Compound & Space group & Theory & Long-wave birefringence by independent particles on HSE06's bands & Long-wave refractive index by independent particles on HSE06's bands & expt. \\
\hline
cubic Rb$_{2}$AgScF$_{6}$ & Fm-3m & HSE06 with independent particles, at long wavelengths & 0.000 & 1.49 & - \\
rhombohedral TlFeF$_{6}$ & R-3 & HSE06 with independent particles, at long wavelengths & 0.007 & 1.53 & - \\
cubic Sr$_{2}$VO$_{4}$ & Fd-3m & HSE06 with independent particles, at long wavelengths & 0.001 & 1.88 & - \\
tetragonal CaMnPF & P4/nmm & HSE06 with independent particles, at long wavelengths & 0.301 & 2.56 & - \\
orthorhombic CsLa$_{2}$CuSe$_{4}$ & Cmcm & HSE06 with independent particles, at long wavelengths & 0.091 & 2.39 & - \\
double perovskite Ba$_{2}$MnMoO$_{6}$ & Fm-3m & HSE06 with independent particles, at long wavelengths & 0.000 & 2.20 & - \\
Cs2VF5 & P4/mmm & HSE06 with independent particles, at long wavelengths & 0.021 & 1.46 & - \\
tetragonal FeOF & P4$_{2}$/m & HSE06 with independent particles, at long wavelengths & 0.088 & 1.94 & - \\
cubic BaTiO3 & Pm-3m & HSE06 with independent particles, at long wavelengths & 0.000 & 2.23 & refractive index 2.42 (cubic, mean index); BaTiO3 (P4mm): size of the birefringence 0.097 (single crystal, at 450 nm) \\
rhombohedral YCu$_{3}$Se$_{3}$ & R-3 & HSE06 with independent particles, at long wavelengths & 0.108 & 2.84 & - \\
tetragonal Tl$_{2}$CoF$_{5}$ & P4/mmm & HSE06 with independent particles, at long wavelengths & 0.012 & 1.73 & - \\